r2SCAN+rVV10 predicts that initially unpassivated copper (110) surface with sulfur adsorbed to an areal density of 11.2 atoms/nm² (0.72 nm² slab cell) (remark: a rebuilt layer, which a real surface needn't reach; from a provisional projection) has a mean Cu–Cu back-bond ICOHP before modification (intact bonds, lifted surface Cu bonded to 3 added S) of -0.90 eV and a bond-averaged ICOHP of the back bonds to Cu left intact by the modification (modified surface, outwardly displaced surface Cu bound to 3 added S) of -0.44 eV.